Simulation summary

formula	symmetry	functional	volume [A^3/atom]
L12 Pd3Au	#221	MACE-MPA-0 (machine-learned potential)	16.1